PW91 run on Ag1 Br2 Cu1 (P-4m2) (remark: doubtful: it includes the strain energy of another functional's geometry) finished: energy relative to the composition-weighted average of AgBr and CuBr in their F-43m forms = 5.848 meV atom⁻¹